r²SCAN+rVV10 gives a Ga dangling bond (backed by two As and one O) near the interface of Al2O3 on cation-terminated In0.5Ga0.5As(001) (0.5 Å into the In0.5Ga0.5As from interface 2, the lower cation-terminated (001) face of In0.5Ga0.5As against Al2O3, total charge 0, reaction: Ga-F + H2O → Ga-OH + HF) (remark: one path at one site in one model; an end point may not be fully relaxed; more than one step, with one saddle converged; not checked against measurements) an energy of the transition state relative to the neutral passivated site alone and H2O in the gas of 0.39 eV.